Computed values

crystal; system; theory; average QTAIM atomic charge of K [e]; average QTAIM atomic charge of Hf [e]; average QTAIM atomic charge of O [e]
potassium-doped HfO₂, antipolar orthorhombic phase (Pbca), 6.25% of cation sites doped, 4.69% of oxygen sites vacant as compensation; no applied stress, one SQS realization with cell contents Hf₃₀K₂O₆₁; r2SCAN+rVV10; 0.81; 2.72; -1.36